Simulation summary

## face-centered cubic Rh, (001) slab, 5.7 Å thick
PBEsol results
surface energy: 2.7 J/m²

## Fe4Pt5Ni4 (I4/m)
PET-OMat-S (machine-learned potential) results
shear modulus (Hill average): 93.82 GPa
Young's modulus (Hill average): 191.0 GPa
elastic constant C11: 147.0 GPa
elastic constant C12: 22.04 GPa
elastic constant C13: 28.15 GPa
elastic constant C33: 143.7 GPa